According to r2SCAN+rVV10, the (001) face of orthorhombic Al2Te3 in Pmmn has an ionization potential (semilocal DFT) of 4.65 eV and an E_vac − E_CBM (semilocal DFT) of 3.85 eV.
At the the RPA on formation and cohesion (on r2SCAN's orbitals) level, Hf2Nb2C3 in R-3m shows a random-phase-approximation (RPA) formation energy of -0.85 eV atom⁻¹ and an atomisation energy per atom within the random phase approximation (RPA) of 7.69 eV atom⁻¹.
At the r2SCAN meta-GGA level, TbPd2Ge2 in I4/mmm shows an E_f of -0.9 eV atom⁻¹.
At the r2SCAN+rVV10 level, trigonal CaAg2Te2 in P-3m1 shows a minimum anti-site pair energy of 1.14 eV.
According to r2SCAN meta-GGA, the (310) surface of Zr3S in P42/n has a surface energy of 1.6 J/m².
According to HSE06 hybrid DFT, monoclinic HgAu2SnSeS3 in Cm has a theoretical VBM–CBM gap of 0.9 eV.
According to r2SCAN+rVV10, tetragonal ZrPdCu in I4mm has an average volume per atom of 16 Å³ per atom.
According to r2SCAN+rVV10, a neutral tellurium vacancy defect in triclinic WTe4O5F20 in P-1 (Te-rich) has a formation energy of 11.6 eV.
At the HSE06, as a correction to r2SCAN level, the (110) face of clinoenstatite-type MgGeO3 shows an electron affinity (EA) from the HSE06 hybrid functional of 3.59 eV and a HSE06 ionisation potential (IP) of 8.18 eV.
According to r2SCAN meta-GGA, orthorhombic LiTa2N3 in Immm has a crystallographic density Dx of 11.42 g/cc, a decomposition energy ΔEd (compound minus competing phases) of 45 meV per atom, a cohesive energy per atom of 6.61 eV atom⁻¹ and a density of states at the Fermi energy of 0.26 per eV per atom.
At the r2SCAN+rVV10 level, the (10-2) surface of Zn3O(SO4)2 in P21/m shows a surface energy of 0.6 J/m².
At the r2SCAN meta-GGA level, orthorhombic Tb3Cu4Sn2Ge2 in Immm shows a crystallographic density Dx of 8.85 g/cc, a decomposition energy ΔEd (compound minus competing phases) of -21 meV per atom and a density of states at the Fermi energy of 0.20 per eV per atom.
According to r2SCANh, cubic Y27PN26 in Fm-3m has a theoretical VBM–CBM gap of 1.0 eV.
According to r2SCAN+rVV10, cubic NiSnS in P213 has a net magnetic moment μ of 0.0 Bohr magnetons per atom.
At the r2SCAN+rVV10 level, monoclinic PbAs2O4 in P21/c shows a crystallographic density Dx of 6.08 g/cc, a decomposition energy ΔEd (compound minus competing phases) of -17 meV per atom and a cohesive energy per atom of 4.32 eV atom⁻¹. When PbAs2O4 (phase not stated) is measured, the density is 5.85 g/cm³ (298 K).
At the DFT (PBEsol) level, rhombohedral Ta2NbC2 in R-3m shows an E_f of -0.7 eV atom⁻¹.
According to r2SCAN meta-GGA, the (001) face of tetragonal Zr4In2N in I41/amd (remark: on (001), next to Zr) has a r2SCAN dissociative adsorption energy of NH3 (adjacent fragments) of -0.89 eV.
According to HSE06 hybrid DFT, rhombohedral CaVO2 in R-3m has a theoretical direct gap Eg^dir of 3.29 eV.
According to HSE06 hybrid DFT, rhombohedral Li3NdTe3 in R-3 (remark: 4f levels left out) has a theoretical direct gap Eg^dir of 2.79 eV and a theoretical fundamental gap including spin–orbit effects of 2.10 eV.
According to r2SCAN+rVV10, rhombohedral Cd2P2Se6 in R-3 has a theoretical VBM–CBM gap of 1.6 eV. Experiment gives it a band gap of 2.28 eV (rhombohedral).
According to r2SCAN+rVV10, the (121) surface of TlBC4N4 in I41/a has a surface energy of 0.2 J/m².
At the r2SCAN meta-GGA level, a neutral iron vacancy defect in cubic HfMnFe4 in F-43m shows a change in total supercell magnetisation on introducing a vacancy of 1.81 Bohr magnetons.
According to r2SCAN+rVV10, SmOI in P4/nmm has an E_f of -3.0 eV atom⁻¹.
At the r2SCAN+U level, schneiderhöhnite (Fe4As5O13) (remark: the magnetic order is undecided) shows a largest atom-resolved magnetic moment of 3.98 Bohr magnetons, a net magnetization of 0.15 T and a magnetic energy difference ΔE = E_other − EFM (lowest-energy other order) of -36 meV per magnetic atom.
According to r2SCAN meta-GGA, the (01-17) surface of Hf5Sn2 in P-3m1 has a work function of 3.9 eV.
According to r2SCAN meta-GGA, LiNb2S4 in P-3m1 has a net magnetic moment μ of 0.0 Bohr magnetons per atom.
At the HSE06+D3 level, monoclinic Bi2In4S9 in P21/m shows a net magnetic moment μ of 0.0 Bohr magnetons per atom.
According to the study of adsorption in BEEF-vdW (on RPBE's structures), the (001) face of orthorhombic Ca2Rh3As3 in Immm has a BEEF-vdW ensemble standard deviation of the CO adsorption energy of 0.16 eV.
According to HSE06 hybrid DFT, trigonal Cs2Mg3SnP4 in P-3m1 has a net magnetic moment μ of 0.0 Bohr magnetons per atom.
At the RPBE level, the (001) face of tetragonal PrCoGe in P4/nmm shows a RPBE E_ads(CO2, molecular) of -1.08 eV.
According to HSE06 hybrid DFT, Mg2GeO4 in Fd-3m has a HSE06 Fermi surface complexity factor for electrons of 1, a smallest principal electron effective mass (HSE06) of 0.36 m₀, a HSE06 electron effective mass along the heaviest direction of 0.36 m₀, a minimum same-k energy spacing from the lowest conduction band to the next near the conduction band minimum in HSE06 of 1.55 eV, an assured n-type complexity factor calculated with the HSE06 hybrid functional of 1 and an assured m*_DOS,e (HSE06) of 0.35 m₀.
According to DFT-LDA, monoclinic La4CoIn in C2/m has an average volume per atom of 27 Å³ per atom.